DFT results

Compound  Case  Theory  Remark  Result
polar orthorhombic ZrO2 (space group 29) with a cation-site Ce fraction of 12.5%  (001)-oriented film, ε = +2% (biaxial), one Zr28Ce4O64 special quasirandom structure, monodomain, x1 along the long cell axis, x3 along P referenced to fluorite  DFT-r2SCAN  not checked against measurements  elastic constant C11 187 GPa; elastic constant C22 341 GPa; elastic constant C33 334 GPa; elastic constant C23 110 GPa; elastic constant C13 57 GPa; elastic constant C12 55 GPa
wurtzite Al0.67Sc0.33N doped with 2.08% B on the cation sites  σ = 0, monodomain, single SQS configuration, Al31Sc16BN48  DFT-r2SCAN  not checked against measurements  elastic constant C11 307 GPa; elastic constant C12 146 GPa; elastic constant C13 131 GPa; elastic constant C33 210 GPa; elastic constant C44 103 GPa
(Zn, Hf)-codoped w-GaN with Zn on 16.7% and Hf on 16.7% of cation sites  (0001) growth plane, 0% biaxial strain, one quasi-random Ga32Zn8Hf8N48 simulation cell, free of domain walls  r2SCAN+rVV10  not checked against measurements  elastic constant C11 298 GPa; elastic constant C12 138 GPa; elastic constant C13 117 GPa; elastic constant C33 274 GPa; elastic constant C44 78 GPa
wurtzite ZnO with Ca on 25% of the cation sites  stress-free, one quasi-random Zn36Ca12O48 cell, single domain  DFT-HSE06  not checked against measurements  elastic constant C11 175 GPa; elastic constant C12 107 GPa; elastic constant C13 96 GPa; elastic constant C33 140 GPa; elastic constant C44 39 GPa
polar o-ZrO2 with 6.25% of the cations replaced by Cd and 3.12% of the O sites left vacant as compensation  σ = 0, Zr30Cd2O62 SQS (one configuration), monodomain, direction 1 = longest axis, direction 3 = +P defined from the fluorite structure  r2SCAN+rVV10  not checked against measurements  elastic constant C11 345 GPa; elastic constant C22 351 GPa; elastic constant C33 357 GPa; elastic constant C23 124 GPa; elastic constant C13 115 GPa; elastic constant C12 141 GPa
polar o-HfO2 with 6.25% of the cations replaced by Ba and 3.12% of the O sites left vacant as compensation  (001)-oriented film, ε = +2% (biaxial), one Hf30Ba2O62 special quasirandom structure, monodomain, x1 along the long cell axis, x3 along P referenced to fluorite  r2SCAN+rVV10  not checked against measurements  elastic constant C11 232 GPa; elastic constant C22 310 GPa; elastic constant C33 319 GPa; elastic constant C23 89 GPa; elastic constant C13 61 GPa; elastic constant C12 57 GPa
polar o-ZrO2 with 3.12% of the cations replaced by Ba and 1.56% of the O sites left vacant as compensation  (001)-oriented film, ε = +2% (biaxial), one Zr31BaO63 special quasirandom structure, monodomain, x1 along the long cell axis, x3 along P referenced to fluorite  r2SCAN+rVV10  not checked against measurements  elastic constant C11 235 GPa; elastic constant C22 326 GPa; elastic constant C33 325 GPa; elastic constant C23 99 GPa; elastic constant C13 66 GPa; elastic constant C12 64 GPa
polar orthorhombic Hf0.5Zr0.5O2 (space group 29) with a cation-site Ce fraction of 9.38%  σ = 0, Zr15Hf14Ce3O64 SQS (one configuration), monodomain, direction 1 = longest axis, direction 3 = +P defined from the fluorite structure  DFT-PBEsol  not checked against measurements  elastic constant C11 357 GPa; elastic constant C22 377 GPa; elastic constant C33 369 GPa; elastic constant C23 133 GPa; elastic constant C13 119 GPa; elastic constant C12 147 GPa
polar orthorhombic ZrO2 (space group 29) with a cation-site Ti fraction of 6.25%  (001)-oriented film, ε = +2% (biaxial), one Zr30Ti2O64 special quasirandom structure, monodomain, x1 along the long cell axis, x3 along P referenced to fluorite  DFT-r2SCAN  not checked against measurements  elastic constant C11 165 GPa; elastic constant C22 344 GPa; elastic constant C33 345 GPa; elastic constant C23 109 GPa; elastic constant C13 46 GPa; elastic constant C12 41 GPa
wurtzite GaN doped with 33.3% Y on the cation sites  (0001) growth plane, +1% biaxial strain, one quasi-random Ga32Y16N48 simulation cell, free of domain walls  DFT (LDA)  not checked against measurements  elastic constant C11 234 GPa; elastic constant C12 128 GPa; elastic constant C13 117 GPa; elastic constant C33 206 GPa; elastic constant C44 67 GPa
wurtzite AlN doped with 8.33% Lu on the cation sites  (0001) growth plane, 0% biaxial strain, one quasi-random Al44Lu4N48 simulation cell, free of domain walls  DFT-r2SCAN  not checked against measurements  elastic constant C11 367 GPa; elastic constant C12 139 GPa; elastic constant C13 115 GPa; elastic constant C33 330 GPa; elastic constant C44 113 GPa
polar o-HfO2 with 12.5% of the cations replaced by Sc and 3.12% of the O sites left vacant as compensation  σ = 0, Hf28Sc4O62 SQS (one configuration), monodomain, direction 1 = longest axis, direction 3 = +P defined from the fluorite structure  DFT (LDA)  not checked against measurements  elastic constant C11 396 GPa; elastic constant C22 401 GPa; elastic constant C33 396 GPa; elastic constant C23 138 GPa; elastic constant C13 129 GPa; elastic constant C12 163 GPa
polar o-Hf0.5Zr0.5O2 co-doped with cation-site V (6.25%) and anion-site N (3.12%)  σ = 0, Hf15Zr15V2O62N2 SQS (one configuration), monodomain, direction 1 = longest axis, direction 3 = +P defined from the fluorite structure  DFT-r2SCAN  not checked against measurements  elastic constant C11 291 GPa; elastic constant C22 380 GPa; elastic constant C33 379 GPa; elastic constant C23 124 GPa; elastic constant C13 84 GPa; elastic constant C12 112 GPa
Zr-doped o-HfO2 (Pca2₁) at 50% of the cation sites, with the dopants layered in successive adjacent cation planes perpendicular to a  mechanically free, Hf16Zr16O64 cell, monodomain, long axis as 1, polarization as 3, sign of P taken from the fluorite reference  r2SCAN+rVV10  not checked against measurements  elastic constant C11 397 GPa; elastic constant C22 403 GPa; elastic constant C33 390 GPa; elastic constant C23 130 GPa; elastic constant C13 116 GPa; elastic constant C12 154 GPa
polar orthorhombic (Pca21) HfO2  (111) layer strained biaxially by -3%, no domain walls, long axis as 1 and polarization direction as 3, fluorite taken as the nonpolar reference  DFT-PBEsol  not checked against measurements  elastic constant C11 460 GPa; elastic constant C22 422 GPa; elastic constant C33 391 GPa; elastic constant C23 146 GPa; elastic constant C13 153 GPa; elastic constant C12 199 GPa
w-GaN with 6.25% Ge and 2.08% compensating vacancies on the cation sublattice  σ = 0, monodomain, single SQS configuration, Ga44Ge3N48  DFT-r2SCAN  not checked against measurements  elastic constant C11 347 GPa; elastic constant C12 126 GPa; elastic constant C13 90 GPa; elastic constant C33 382 GPa; elastic constant C44 94 GPa